| formula | space group | system | functional | remark | result | measured |
|---|---|---|---|---|---|---|
| ordered In0.75Ga0.25Se | - | 2D sheet | r2SCAN+D3(BJ) | doubtful | CBM depth below vacuum 4.48 eV | - |
| HfZrO4 | P-4m2 | +1.6% uniaxial strain along [110], other dimensions held | PBE | - | strain energy E_s 3.714 meV/atom; uniaxial stress (tension positive) 6.920 GPa | - |
| WGeSi | Cm | - | MACE-MPA-0 (machine-learned potential) | - | enthalpy of formation -0.14 eV per atom | - |
| Ba2HgB2O6 | R-3m | at 7.5 GPa | PBE | - | V/N 13.4 Å3/atom | - |
| alpha-bismuth monoiodide | - | started as C2/m (form 2) | PBE+D3(BJ) | - | density 7.133 g cm⁻³; mean nearest-neighbour distance 3.089 Å; lattice parameter a 14.37 Å; unit-cell parameter b 4.379 Å; c 19.91 Å; β angle of the conventional unit cell 92.65 deg | - |
| MgCd2Zn2O5 | C2/m | - | LDA | doubtful: the gap is so narrow that the bands may be crossed or inverted | calculated energy gap 0.13 eV | - |
| paratellurite (tellurium dioxide) | - | - | PBEsol | - | calculated energy gap 2.73 eV | optical gap = 3.75 eV (α) |
| beta-CoGa | - | - | LDA | without LO-TO splitting | highest phonon wavenumber at q = 0 (without LO–TO splitting) 249 cm-1 | - |
| NbO2 | I41/a | +1.5% biaxial strain in the (001) plane | PBEsol | - | V/N 11.7 Å3/atom | - |
| SiSSe | P3m1 | on the lattice of GeSSe | PBE+D3(BJ) | - | bulk modulus B 29 GPa | - |
| Ni6GeO8 | P63mc | - | PBE+U | - | V/N 16.0 Å3/atom | - |
| Be2BiCl | P3m1 | - | PBE+D3(BJ) | - | wavenumber of the lowest-lying optical phonon at the Brillouin zone centre (negative if imaginary) -220.7 cm-1 | - |
| CaInAs | P63/mmc | - | PBEsol | - | bulk modulus B 44 GPa | - |
| HfTaO4 | P-4m2 | - | r2SCAN | - | DOS near E_F (about ±0.2 eV) 0.695 states/eV per atom | - |
| TiWAl | P-6m2 | - | PBE | - | DOS(E_F) 0.460 states/eV per atom; ⟨v_F⟩ 4.920 10⁵ m/s | - |
| ZnGeO2 | P4/nmm | - | rev-vdW-DF2 | - | density 5.184 g cm⁻³; mean nearest-neighbour distance 2.025 Å; lattice parameter a 3.798 Å; average distance from the Zn site to its 4 nearest neighbors 1.987 Å | - |